Formula, Symmetry, System, Theory, Remark, Largest atomic spin magnetic moment [μB]
orthorhombic SnAl₄O₇, "Pmn2₁, orthorhombic", "Sn-site Bi, 1 out of 4", PBE0, "doubtful: differences from other cells or methods may come from unequal k-meshes, smearings or other settings", 0.183